First-principles data

At the optB88-vdW//rev-vdW-DF2 level, the reaction star-C4* → CCC* + C* on Ru/Si-terminated CsCl-type RuSi(110) (star-C4: three bare carbon atoms around a fourth) (remark: the same calculation in rev-vdW-DF2 missed its lab check) shows an activation barrier from the adsorbed reactant of 1.22 eV.
According to HSE06, tungsten-site nickel (Ni_{W}) in 2H-tungsten disulfide (remark: a charge may not be stable; a lower state may be missing; this method missed its lab check on levels) has an emission width at 300 K (hole capture at charge -2) of 0.41 eV.
According to PBEsol ΔSCF on r²SCAN+rVV10 geometries, a C atom (bonded to 2 O and C, and to Ir of the surface) of intact adsorbed CF3COOH on clean (111) surface of iridium (adsorbed at a surface density of 0.98 × 10¹⁴ per cm²) (remark: not checked against measurements) has a core-level C 1s binding-energy shift (relative to C bonded to 2 O and C in gaseous CF3COOH, after adding the adsorbate-free surface's work function) of -4.05 eV.
At the rev-vdW-DF2 level, CoH(PF₂)(PF₃)(ads) → CoH(PF₂)(ads) + PF₃(ads) on mixed-terminated (Al/Co) CoAl(110) (remark: this method missed its lab check; an earlier saddle may be higher) shows an activation barrier from the adsorbed reactant of 0.71 eV.
At the r²SCAN+rVV10 level, the perovskite modification of GdScO₃ ((001)-oriented film under -1% biaxial strain, space group P21/m, pseudocubic setting with a ≤ b) (remark: not checked against measurements) shows a lattice constant a of 3.910 Å, a lattice constant b of 3.910 Å, a lattice constant c of 3.987 Å, a volume per formula unit of 60.87 Å³, a mean bond angle at the anions that join octahedra of 141.2 degrees and a largest deviation of a cell angle from 90° of 2.9 degrees.
According to r2SCAN, t-ZrO₂:Y (P42/nmc) with 18.8% Y on the cation sublattice and 4.69% charge-compensating V_O on the O sublattice (fully relaxed, single Zr₂₆Y₆O₆₁ SQS) (remark: the same calculation in r2SCAN+rVV10 missed its lab check; the tetragonal cell is distorted, and is tetragonal only on average; nearer to cubic than to tetragonal) has a mean static permittivity (at fixed strain) of 33.1, a lowest principal static permittivity (at fixed strain) of 29.8, a middle principal static permittivity (at fixed strain) of 32.6 and a highest principal static permittivity (at fixed strain) of 37.0.
According to HSE06, the oxygen-platinum pair (Oᵢ–Pt_{Si}) in silicon (Si) (charge -1, spin 1/2, about Cs symmetry, nucleus: Si with 4 Si at 2.35 to 2.37 Å, 3.81 Å from the atom with the most spin, mean of 2 alike) (remark: sensitive to the k-mesh; rough, as it's sensitive to the k-mesh; the isotropic part lacks core polarization) has a principal ²⁹Si hyperfine value (smallest in size) of -26.5 MHz, a principal ²⁹Si hyperfine value (middle in size) of -28.4 MHz and a principal ²⁹Si hyperfine value (largest in size) of -38.0 MHz.
At the a mean-field microkinetic model on optB88-vdW//rev-vdW-DF2 (worse than guessing on published processes) level, thermal atomic layer deposition of rhodium on the Rh(111) surface from Rh(Me-amd)(CO)₂ and N₂O (doses: 10 Pa for 2 s then 100 Pa for 10 s, with 5 s purges, Me-amd: N,N'-dimethylacetamidinate) (remark: this model missed its lab check; the model has no sink for the precursor's carbon, so any that stays limits growth; no sign that the precursor is stable; near this end, the cycles swing, perhaps falsely, and their mean is taken) shows a highest temperature of the ALD window (scanned from 50 to 400 °C) of 275 °C.
At the harmonic transition-state theory on r²SCAN+rVV10//rev-vdW-DF2 level, the elementary step HfCl₂* + H* → HfCl* + HCl* on HfSi(210) with Si termination (b < c < a setting) (remark: the same calculation in rev-vdW-DF2 missed its lab check on barriers; freeing the products takes more than this barrier; the saddle is mainly another motion than the bond's breaking; a reactant or product has no intact minimum) shows a log10 of the forward rate constant in s⁻¹ (200 °C, per site at unit coverages) of -17.0, a log10 of the forward rate constant in s⁻¹ (300 °C, per site at unit coverages) of -11.5 and a log10 of the forward rate constant in s⁻¹ (400 °C, per site at unit coverages) of -7.6.
At the scalar-relativistic r²SCAN level, an isolated pair of neutral Si and K atoms (lowest electronic state found, head-on collision, by centre-of-mass energy) (remark: not checked against measurements) shows a distance of closest approach (at 1 eV) of 2.101 Å, a distance of closest approach (at 3 eV) of 1.876 Å, a distance of closest approach (at 10 eV) of 1.530 Å, a distance of closest approach (at 30 eV) of 1.244 Å, a distance of closest approach (at 100 eV) of 0.951 Å and a distance of closest approach (at 300 eV) of 0.660 Å.
At the CCSD(T)//ωB97X-D3(BJ) level, dissociative electron attachment to gas-phase FeI(CO) yielding Fe(CO)⁻ + I (remark: not checked against measurements) shows a thermochemical threshold energy at 0 K of 2.51 eV.
According to PBE0-D3(BJ), the gas-phase reaction GaCl(NH2)2 → GaCl(NH2) + NH2 has a Ga-N distance to the leaving ligand in the reactant of 1.798 Å, a total Wiberg-Mayer bond order to the leaving ligand of 0.98, a relaxed force constant of the bond that breaks of 318 N/m, a Bader charge on the leaving ligand in the reactant of -0.53 e and an electronic dissociation energy to unrelaxed fragments of 377 kJ/mol.
At the CCSD(T)//PBE0-D3(BJ) level, the gas-phase reaction Ir(MeCp)(cod) → IrH(cod) + cyclo[C(CH2)CHCHCHCH] (cod: 1,5-cyclooctadiene) (remark: not checked against measurements) shows a reaction enthalpy at 298 K of 360.9 kJ/mol.
At the HSE06 on r²SCAN geometries level, slip by 1/6[11-2] on (111) in InP [F-43m] (in the glide set, under 2% compressive biaxial strain in the plane) (remark: not checked against measurements) shows a unstable stacking fault energy (relaxed only along the normal) of 1194 mJ/m² and a fault energy after the whole slip (relaxed only along the normal) of 16.3 mJ/m².
At the r²SCAN + Landauer transport level, the Cu(111)–Ir(111) junction of two fcc metals (most stable of 3 small samples, stacked bottom to top, 13:12 surface unit cells, max. strain 1.7%, 16° twist between close-packed directions, the two interfacial planes randomly intermixed (~50% of atoms exchanged)) (remark: this method missed its lab check on sharp joins of pure metals; the mixing is imposed, and needn't be stable) shows a specific resistance of 0.790 fΩ m², a mean electron reflection probability (incident from the lower Cu) of 39.8 %, a mean electron reflection probability (incident from the upper Ir) of 65.8 % and a Landauer conductance per area of 0.6687 ×10¹⁵ S/m².
According to r²SCAN+rVV10, H2O adsorbed on a full inhibitor layer of butanethiol (bound by BuSH → C4H9S* + ½ H2; 5.6 per nm²) on bare TiN(100) (1.78 nm² cell) (remark: includes a rearrangement of the surface) has a change in the cell's dipole moment on adsorption (positive if its positive end points outward) of 0.02 e Å, a change in work function on adsorption of -0.04 eV, a zero-point correction to the adsorption energy of 0.07 eV and a harmonic entropy of adsorption (250 °C, 1 bar) of -165 J/(mol K).
At the PBE0-D3(BJ) on r²SCAN+rVV10 geometries level, one triplet O2 molecule in amorphous SiCN:H with a hydrogen content of 21 at.% (simulation cell Si₄₆N₃₂C₂₆H₂₈) (most stable site in a single supercell, center 2.49 Å from the nearest unperturbed host atom, shortest guest–host distance d(O–H) = 2.44 Å) (remark: not checked against measurements; the glass is a bond-switching model; the search can miss sites where the gas takes an electron or reacts; for the intact gas, which may also react with the glass) shows a solution energy (from the free gas, negative if bound) of -0.19 eV.
According to r²SCAN+rVV10//rev-vdW-DF2, CH3CCH adsorbed on Si-terminated NbSi2(10-12) (remark: the same calculation in rev-vdW-DF2 missed its lab check on binding energies) has a harmonic free energy of adsorption at 10 Pa (200 °C) of -1.47 eV, a harmonic free energy of adsorption at 10 Pa (300 °C) of -1.20 eV and a harmonic free energy of adsorption at 10 Pa (400 °C) of -0.93 eV.
According to r²SCAN+rVV10, a bilayer of GaSe-type Ga2SSe (Se-Ga-Ga-S from the bottom) on H-MoTe2 with its upper layer shifted 7/12 of the cell's long diagonal from AbA AbbA stacking (sites lettered from the bottom, anions in capitals, strained to a common lattice, AbA BccB is at 1/3) (remark: not checked against measurements) has an energy relative to AbA BccB stacking of 13.71 meV per unit cell, an interlayer spacing between the facing atomic planes of 3.544 Å and an electrostatic potential step (vacuum above minus below) of -145.5 mV.
At the RPBE//r²SCAN+rVV10 level, the reaction Cl* + H* → HCl(g) (recombinative desorption) at the two atoms of one dimer (Si-Cl and Ge-H) on Si₀.₅Ge₀.₅(001)-(2×1) at the Si in-plane lattice parameter (ε = −2.0%), otherwise clean (cell cross-section 2.36 nm² parallel to the surface) (remark: not checked against measurements; one random arrangement of the alloy) shows a reaction energy (to the separated products) of 1.82 eV, a reaction energy (to the adsorbed products, before desorption) of 2.00 eV and a desorption energy of the gaseous product of -0.17 eV.
According to optB88-vdW//rev-vdW-DF2, the reaction Mo(NH3)F* → Mo(NH3)* + F* on Mo/N-terminated β-Mo2N(001) (remark: the same calculation in rev-vdW-DF2 missed its lab check) has an activation barrier from the adsorbed reactant of 0.48 eV.
At the r²SCAN+rVV10 level, HBr adsorbed on Mo(110), with half a layer of O in threefold hollows (2×1) (coverage 0.89 per nm², reacted: split into Br (on Mo) and H (on Mo), 1 Br-H bond opened) shows a net Bader charge on the adsorbate's original atoms of -0.85 e and a work function change on adsorption of 0.02 eV.
According to ωB97M-V//ωB97X-D3(BJ), loss of neutral PF₃ from Mo(PF₃)₂⁻ to form Mo(PF₃)⁻ in the gas phase (remark: not checked against measurements; a ground state's spin is unsure; spin-contaminated) has a dissociation energy at 0 K of 2.11 eV.
At the HSE06 (relaxed in HSE06) level, interstitial H in amorphous In-Ga-Zn oxide (In:Ga:Zn = 2:1:2) (161-atom sample no. 5, Fermi level at the conduction band minimum, against ½H2) (remark: a learned potential made the glass; the activation energy is too high, to judge by measurements) shows a lowest formation energy plus long-range migration barrier (charge +1) of 0.14 eV.